## α-quartz GeO2 (P3121), interstitial Ag, with the pure elements as reservoirs
rev-vdW-DF2 with HSE06 band edges results
remark: a lower state may be missing; not checked against measurements
formation energy with the Fermi level at midgap: 0.85 eV
lowest-formation-energy charge state at midgap: 1 e

## Al$_2$SeTe$_2$ quintuple layer of α-In$_2$Se$_3$ type (Te-Al-Se-Al-Te from the top), relaxed from a polar starting structure with the fourfold-coordinated metal at the bottom and the sixfold-coordinated one on top
PBEsol results
remark: not checked against measurements
theoretical energy gap: 1.03 eV